DFT results

Crystal; Case; Method; Remark; Result
gas-phase reaction Al(CH3CH(CH3)O)(CH3)2 + Si(OCH3)(OSiH3)3 → Al(OSi(OSiH3)3)(CH3CH(CH3)O)(CH3) + C2H6; "second reactant: a molecular model of a methoxy group; surface modeled: silica"; ωB97M-V//ωB97X-D3(BJ); -; "transmission coefficient κ (Eckart tunneling, highest TS, 100 °C) 1.4; transmission coefficient κ (Eckart tunneling, highest TS, 200 °C) 1.2; transmission coefficient κ (Eckart tunneling, highest TS, 300 °C) 1.1; transmission coefficient κ (Eckart tunneling, highest TS, 400 °C) 1.1"
gas-phase silylation reaction AlH(CH3)2 + SiH4 → Al(SiH3)(CH3)2 + H2; -; ωB97M-V//ωB97X-D3(BJ); -; "transmission coefficient κ (Eckart tunneling, highest TS, 100 °C) 3; transmission coefficient κ (Eckart tunneling, highest TS, 200 °C) 1.9; transmission coefficient κ (Eckart tunneling, highest TS, 300 °C) 1.5; transmission coefficient κ (Eckart tunneling, highest TS, 400 °C) 1.4"
bimolecular gas-phase exchange SiHCl3 + Al(C2H5)3 → SiHCl2CH2CH3 + Al(C2H5)2Cl; -; ωB97M-V//ωB97X-D3(BJ); -; "transmission coefficient κ (Eckart tunneling, highest TS, 100 °C) 1; transmission coefficient κ (Eckart tunneling, highest TS, 200 °C) 1; transmission coefficient κ (Eckart tunneling, highest TS, 300 °C) 1; transmission coefficient κ (Eckart tunneling, highest TS, 400 °C) 1"
gas-phase reaction WF6 + Si(NH2)4 → W(NH2)F5 + SiF(NH2)3; "second reactant: a molecular model of an amino group; surface modeled: silicon nitride"; ωB97M-V//ωB97X-D3(BJ); -; "transmission coefficient κ (Eckart tunneling, highest TS, 100 °C) 1; transmission coefficient κ (Eckart tunneling, highest TS, 200 °C) 1; transmission coefficient κ (Eckart tunneling, highest TS, 300 °C) 1; transmission coefficient κ (Eckart tunneling, highest TS, 400 °C) 1"
the gas-phase ligand exchange Hf(CH3O)4 + AlH3 → HfH(CH3O)3 + AlH2(CH3O); -; ωB97M-V//ωB97X-D3(BJ); -; "transmission coefficient κ (Eckart tunneling, highest TS, 100 °C) 1; transmission coefficient κ (Eckart tunneling, highest TS, 200 °C) 1; transmission coefficient κ (Eckart tunneling, highest TS, 300 °C) 1; transmission coefficient κ (Eckart tunneling, highest TS, 400 °C) 1"
gas-phase reaction Hf(CH3)2Cp2 + SiH(OSiH3)3 → HfH(CH3)Cp2 + Si(CH3)(OSiH3)3; "second reactant: a molecular model of a hydride; surface modeled: silica"; ωB97M-V//ωB97X-D3(BJ); -; "transmission coefficient κ (Eckart tunneling, highest TS, 100 °C) 1; transmission coefficient κ (Eckart tunneling, highest TS, 200 °C) 1; transmission coefficient κ (Eckart tunneling, highest TS, 300 °C) 1; transmission coefficient κ (Eckart tunneling, highest TS, 400 °C) 1"
gas-phase abstraction pathway from SiH3Cl + H to SiH3 + HCl; -; ωB97M-V//ωB97X-D3(BJ); -; "transmission coefficient κ (Eckart tunneling, highest TS, 100 °C) 1.4; transmission coefficient κ (Eckart tunneling, highest TS, 200 °C) 1.2; transmission coefficient κ (Eckart tunneling, highest TS, 300 °C) 1.2; transmission coefficient κ (Eckart tunneling, highest TS, 400 °C) 1.1"
oxidative addition reaction Co(CH2CHCH2)(CO)2 + H2 → CoH2(CH2CHCH2)(CO)2 in the gas phase; -; ωB97M-V//ωB97X-D3(BJ); -; "transmission coefficient κ (Eckart tunneling, highest TS, 100 °C) 1; transmission coefficient κ (Eckart tunneling, highest TS, 200 °C) 1; transmission coefficient κ (Eckart tunneling, highest TS, 300 °C) 1; transmission coefficient κ (Eckart tunneling, highest TS, 400 °C) 1"
addition WO2Cl2(g) + H2(g) → W(OH)2Cl2(g); -; ωB97M-V//ωB97X-D3(BJ); -; "ratio of the Eckart tunneling-corrected to the uncorrected rate constant at 100 °C (highest TS, singlet pathway) 580; ratio of the Eckart tunneling-corrected to the uncorrected rate constant at 200 °C (highest TS, singlet pathway) 14; ratio of the Eckart tunneling-corrected to the uncorrected rate constant at 300 °C (highest TS, singlet pathway) 4.5; ratio of the Eckart tunneling-corrected to the uncorrected rate constant at 400 °C (highest TS, singlet pathway) 2.7"
the gas-phase reaction MoCl5 + cyclo[NHSiH2NHSiH2] → Mo(NHSiH2NHSiH2Cl)Cl4; "second reactant: a molecular model of a silazane ring of two Si; surface modeled: silicon nitride"; ωB97M-V//ωB97X-D3(BJ); -; "transmission coefficient κ (Eckart tunneling, highest TS, 100 °C) 1; transmission coefficient κ (Eckart tunneling, highest TS, 200 °C) 1; transmission coefficient κ (Eckart tunneling, highest TS, 300 °C) 1; transmission coefficient κ (Eckart tunneling, highest TS, 400 °C) 1"
the gas-phase ligand exchange Mo((CH3)3CN)2(N(CH3)2)2 + Si2H6 → MoH((CH3)3CN)2(N(CH3)2) + CH3N(CH3)SiH2SiH3; -; ωB97M-V//ωB97X-D3(BJ); -; "transmission coefficient κ (Eckart tunneling, highest TS, 100 °C) 1; transmission coefficient κ (Eckart tunneling, highest TS, 200 °C) 1; transmission coefficient κ (Eckart tunneling, highest TS, 300 °C) 1; transmission coefficient κ (Eckart tunneling, highest TS, 400 °C) 1"
protonolysis reaction Ir(CH2CHCH2)(CO)3(g) + HCl(g) → IrCl(CO)3(g) + CH3CHCH2(g); -; ωB97M-V//ωB97X-D3(BJ); -; "transmission coefficient κ (Eckart tunneling, highest TS, 100 °C) 1.9; transmission coefficient κ (Eckart tunneling, highest TS, 200 °C) 1.5; transmission coefficient κ (Eckart tunneling, highest TS, 300 °C) 1.3; transmission coefficient κ (Eckart tunneling, highest TS, 400 °C) 1.2"
the gas-phase protolysis Mo(CH2CHCH2)Cp(CO)2 + N2H4 → Mo(CH2CHCH2)(NH2NH)(CO)2 + CpH; -; ωB97M-V//ωB97X-D3(BJ); -; "transmission coefficient κ (Eckart tunneling, highest TS, 100 °C) 2; transmission coefficient κ (Eckart tunneling, highest TS, 200 °C) 1.6; transmission coefficient κ (Eckart tunneling, highest TS, 300 °C) 1.4; transmission coefficient κ (Eckart tunneling, highest TS, 400 °C) 1.3"
bimolecular gas-phase exchange CrO2Cl2 + Si2H6 → CrH(O)2Cl + SiH3SiH2Cl; -; ωB97M-V//ωB97X-D3(BJ); -; "transmission coefficient κ (Eckart tunneling, highest TS, 100 °C) 1; transmission coefficient κ (Eckart tunneling, highest TS, 200 °C) 1; transmission coefficient κ (Eckart tunneling, highest TS, 300 °C) 1; transmission coefficient κ (Eckart tunneling, highest TS, 400 °C) 1"
protonolysis reaction MoOCl4(g) + H2O2(g) → MoO(OOH)Cl3(g) + HCl(g); -; ωB97M-V//ωB97X-D3(BJ); -; "transmission coefficient κ (Eckart tunneling, highest TS, 100 °C) 1.6; transmission coefficient κ (Eckart tunneling, highest TS, 200 °C) 1.3; transmission coefficient κ (Eckart tunneling, highest TS, 300 °C) 1.2; transmission coefficient κ (Eckart tunneling, highest TS, 400 °C) 1.2"
bimolecular gas-phase exchange WCl5 + Si2H6 → WHCl4 + SiH3SiH2Cl; -; ωB97M-V//ωB97X-D3(BJ); -; "transmission coefficient κ (Eckart tunneling, highest TS, 100 °C) 1; transmission coefficient κ (Eckart tunneling, highest TS, 200 °C) 1; transmission coefficient κ (Eckart tunneling, highest TS, 300 °C) 1; transmission coefficient κ (Eckart tunneling, highest TS, 400 °C) 1"
bimolecular gas-phase exchange HfCl4 + Zn(C2H5)2 → Hf(C2H5)Cl3 + Zn(C2H5)Cl; -; ωB97M-V//ωB97X-D3(BJ); -; "transmission coefficient κ (Eckart tunneling, highest TS, 100 °C) 1; transmission coefficient κ (Eckart tunneling, highest TS, 200 °C) 1; transmission coefficient κ (Eckart tunneling, highest TS, 300 °C) 1; transmission coefficient κ (Eckart tunneling, highest TS, 400 °C) 1"
gas-phase reaction NH3 + cyclo[NHSiH2NHSiH2] → NH2SiH2NHSiH2NH2; "second reactant: a molecular model of a silazane ring of two Si; surface modeled: silicon nitride"; ωB97M-V//ωB97X-D3(BJ); -; "transmission coefficient κ (Eckart tunneling, highest TS, 100 °C) 2; transmission coefficient κ (Eckart tunneling, highest TS, 200 °C) 1.5; transmission coefficient κ (Eckart tunneling, highest TS, 300 °C) 1.3; transmission coefficient κ (Eckart tunneling, highest TS, 400 °C) 1.2"
the gas-phase oxidative addition Mo(CH2CHCH2)Cp(CO) + SiH2Cl2 → Mo(CH2CHCH2)(SiH2Cl)CpCl(CO); -; ωB97M-V//ωB97X-D3(BJ); -; "transmission coefficient κ (Eckart tunneling, highest TS, 100 °C) 1; transmission coefficient κ (Eckart tunneling, highest TS, 200 °C) 1; transmission coefficient κ (Eckart tunneling, highest TS, 300 °C) 1; transmission coefficient κ (Eckart tunneling, highest TS, 400 °C) 1"
the gas-phase oxidative addition Co(CO)2(NO) + H2O → CoH(OH)(CO)2(NO); -; ωB97M-V//ωB97X-D3(BJ); spin-contaminated; "transmission coefficient κ (Eckart tunneling, highest TS, 100 °C) 1.6; transmission coefficient κ (Eckart tunneling, highest TS, 200 °C) 1.4; transmission coefficient κ (Eckart tunneling, highest TS, 300 °C) 1.2; transmission coefficient κ (Eckart tunneling, highest TS, 400 °C) 1.2"
protonolysis reaction In(CH3)3(g) + HCl(g) → In(CH3)2Cl(g) + CH4(g); -; ωB97M-V//ωB97X-D3(BJ); -; "transmission coefficient κ (Eckart tunneling, highest TS, 100 °C) 1.4; transmission coefficient κ (Eckart tunneling, highest TS, 200 °C) 1.2; transmission coefficient κ (Eckart tunneling, highest TS, 300 °C) 1.2; transmission coefficient κ (Eckart tunneling, highest TS, 400 °C) 1.1"
gas-phase ligand exchange Ru(acac)2(CO)2 + Si2H6 → RuH(acac)(CO)2 + CH3C(O)CHC(CH3)OSiH2SiH3; acac: acetylacetonate; ωB97M-V//ωB97X-D3(BJ); -; "transmission coefficient κ (Eckart tunneling, highest TS, 100 °C) 1; transmission coefficient κ (Eckart tunneling, highest TS, 200 °C) 1; transmission coefficient κ (Eckart tunneling, highest TS, 300 °C) 1; transmission coefficient κ (Eckart tunneling, highest TS, 400 °C) 1"
gas-phase reaction MoO2Br2 + SiF(OSiH3)3 → MoO2BrF + SiBr(OSiH3)3; "second reactant: a molecular model of a fluoride; surface modeled: silica"; ωB97M-V//ωB97X-D3(BJ); -; "transmission coefficient κ (Eckart tunneling, highest TS, 100 °C) 1; transmission coefficient κ (Eckart tunneling, highest TS, 200 °C) 1; transmission coefficient κ (Eckart tunneling, highest TS, 300 °C) 1; transmission coefficient κ (Eckart tunneling, highest TS, 400 °C) 1"
the gas-phase reaction Hf(CH3)2Cp2 + SiH3OH → Hf(OSiH3)(CH3)2Cp + CpH; "second reactant: a molecular model of a lone silanol, in its smallest model; surface modeled: silica"; ωB97M-V//ωB97X-D3(BJ); -; "transmission coefficient κ (Eckart tunneling, highest TS, 100 °C) 3; transmission coefficient κ (Eckart tunneling, highest TS, 200 °C) 1.9; transmission coefficient κ (Eckart tunneling, highest TS, 300 °C) 1.5; transmission coefficient κ (Eckart tunneling, highest TS, 400 °C) 1.4"